First-principles data

[HSE06] Pb2Sn2Te3S [P4/mmm] (remark: doubtful: it includes the strain energy of another functional's geometry): excess enthalpy over a mechanical mixture of P4/mmm PbSnS2 and P4/mmm PbSnTe2 = 61.09 meV/atom